Calculated properties

OFR2 run on intermetallic ZrIrGa5 (P4/mmm), hafnium dopant on a zirconium site, sublattice concentration 1/4 finished: electronic density of states near the Fermi level (within about 0.4 eV) = 0.366 states/eV per atom
PBEsol run on niobium aluminum carbide Nb4AlC2 (Cmcm), indium dopant on an aluminum site, sublattice concentration 1/4 (remark: doubtful: it relaxed to a cell whose proportions differ from the given one's by over 8%) finished: electronic density of states near the Fermi level (within about 0.4 eV) = 0.443 states/eV per atom
SCAN+rVV10 run on Ga3Al2N3Sb2 (Cm) finished: electronic density of states near the Fermi level (within about 0.4 eV) = 0.104 states/eV per atom
r2SCAN run on spinel HgCr2Se4, neutral selenium monovacancy, 28 atoms per supercell finished: electronic density of states near the Fermi level (within about 0.4 eV) = 0.087 states/eV per atom, spin polarization near the Fermi level = 88.10 %, net spin magnetisation per cell = 24 μB, highest spin magnetic moment among all atomic sites = 3.129 μB